Calculated properties

Mo2Cr3C2 (space group C2/m), +1.2% uniaxial strain along [100] by HSE → energy relative to the unstrained cell 1.360 meV/atom, uniaxial stress, positive in tension 4.092 GPa
Zn7S3Se4 (space group Imm2), +1% biaxial strain in the (001) plane, other dimensions held by r²SCAN → electron effective mass 0.15 electron masses